DFT results

hybrid DFT (HSE06) gives CeNiGe (space group P63/mmc) a calculated minimum direct band gap of 0.621 eV.
DFT (r2SCAN) gives hexagonal PtAu₅ (space group P6̄2m, hexagonal) (uniaxially strained by -3% along [11̄00], zero transverse strain) an average nearest-neighbor distance of 2.772 Å, a min. Au–1NN distance of 2.747 Å and a longest Au bond length in the first coordination shell of 2.925 Å.
LAK predicts that LuBiC3N6 (space group R3) (+1% biaxial strain in the (0001) plane) has an electron effective mass m* of 1.18 m₀.
DFT (LDA) predicts that trigonal Mo₂TiS₂Se₄ (space group P3̄m1, trigonal) (fixed Hf₂TiS₂Se₄ cell) has a calculated energy gap of 0.00 eV.
rev-vdW-DF2 predicts that triclinic CuAgN₂C₂O₂ (space group P1̄, triclinic) (P1̄ configuration, 100% heteroatomic pairs) has a heat of formation of 0.29 eV per atom.
DFT-PBEsol predicts that tetragonal NaMgAsO₄ (space group I4̄, tetragonal) has a calculated energy gap of 3.79 eV.
DFT-PBEsol predicts that hexagonal LaCeCu₂Ge₂ (space group P6̄m2, hexagonal) (remark: doubtful) has a near-Fermi-level density of states (DOS, window half-width ≈ 0.4 eV) of 1.847 states/eV per atom.
DFT-PBEsol predicts that trigonal La₆TiNbBi₁₀ (space group P3̄1m, trigonal) ((0001) biaxial strain, ε = +1%) has a volume per atom of 28.9 Å³/atom.